Simulation summary

We ran BLYP on a neutral Zn vacancy (next to 4 Al and 8 Zn) in Zn3Al (P4/mmm) (32-atom cell, Al-rich) (remark: doubtful: it includes the strain energy of another functional's geometry) and found that its defect formation enthalpy ΔH_f is -0.47 eV. We ran HSE06 on a neutral N interstitial in HfCrAl4 (Pmma) (24-atom cell, from the pure elements) (remark: doubtful: it includes the strain energy of another functional's geometry) and found that its defect formation enthalpy ΔH_f is -0.83 eV. When a neutral Ba-on-La antisite defect in barium lanthanum ruthenium oxide BaLa2RuO6 (R-3, no. 148) (40-atom host supercell, chemical potentials taken from the elemental phases) is calculated with HSE06 (remark: doubtful: it includes the strain energy of another functional's geometry), the defect formation enthalpy ΔH_f is 2.28 eV. We ran HSE06 on a neutral Pt-on-Mg antisite (site 1 of 2) in Mg3Pt12Ge (P4/mmm) (32-atom cell, from the pure elements) (remark: doubtful: it includes the strain energy of another functional's geometry) and found that its defect formation enthalpy ΔH_f is 2.66 eV. When a neutral Al-on-Ga antisite defect (site 1 of 3) in yttrium gallium aluminum nitride YGa6AlN8 (P-42m, no. 111) (32-atom host supercell, chemical potentials taken from the elemental phases) is calculated with r2SCAN, the defect formation enthalpy ΔH_f is -1.92 eV. We ran r2SCAN on neutral N in an interstitial position in V2AlC MAX phase (32-atom host supercell, chemical potentials taken from the elemental phases) (remark: doubtful: two programs disagree under PBEsol) and found that its defect formation enthalpy ΔH_f is -0.67 eV. We ran PET-OMat-S (machine-learned potential) on a neutral Ni-on-Fe antisite defect (next to 5 Co, 6 Fe and 1 Ni) in Mn2Fe3Co4Ni3 intermetallic (Cm, no. 8) (36-atom host supercell, chemical potentials taken from the elemental phases) and found that its defect formation enthalpy ΔH_f is -0.27 eV. When a neutral Y vacancy in YAgS2 (P-421m) (32-atom cell, from the pure elements) is calculated with PBEsol (remark: doubtful), the defect formation enthalpy ΔH_f is 7.98 eV.